First-principles data

Q: What does DFT (r2SCAN) give for Si3C (P-4m2)?
A: The V/N is 14.7 A^3/atom.

Task: estimate the r²SCAN+rVV10 result for a (100)-oriented TeSe2 surface (C2) (outermost layer Se, subsurface Te, from the bulk band edges).
Answer: E_vac − E_VBM 5.16 eV

Q: What does r²SCAN with HSE06 band edges give for Sn_Bi in γ-BiB3O6 (P2_1/c) (in the growth that favours it most)?
A: The defect formation enthalpy with the Fermi energy at midgap is 1.08 eV.

Q: What does r²SCAN+rVV10 give for a (103)-oriented SrZnBi2 surface (I4/mmm) (outermost layer Bi, subsurface Sr and, on the other side, outermost layer Sr, subsurface Zn)?
A: The average surface energy is 0.59 J/m² and the mean direction-averaged surface stress (tensile positive) is 0.4 N/m.

Q: What does r²SCAN+rVV10 with HSE06 band edges give for Si_N in C8H8Cu2N8 (P2_1/c) (site 4e at 0.32 0.04 0.6, in equilibrium with the phases into which the crystal would decompose)?
A: The ΔEf(q = +1) with the Fermi energy at the VBM is 3.51 eV, the ΔEf(q = 0) with the Fermi energy at the VBM is 4.48 eV and the ΔEf(q = -1) with the Fermi energy at the VBM is 6.43 eV.

Q: What does r²SCAN+rVV10 give for Sr(SeH)I (P63mc)?
A: The hull distance is 35 meV/atom, the cohesive energy is 3.40 eV/atom, the theoretical density is 3.91 g/cm3 and the formation energy per atom including spin-orbit coupling is -1.288 eV/atom.

Q: What does r²SCAN+rVV10 with HSE06 band edges give for Vac_Mg in ordered Mg0.5Cd0.5Se (R3m)?
A: The emission FWHM at 300 K for electron capture in charge state -1 is 0.40 eV.

Q: What does DFT (r2SCAN) give for a (11-21)-oriented ScCuGe surface (P-62m) (outermost layer 2 Ge, subsurface 2 Sc and, on the other side, outermost layer CuGe, subsurface Sc)?
A: The average surface energy is 1.48 J/m² and the mean direction-averaged surface stress (tensile positive) is 0.9 N/m.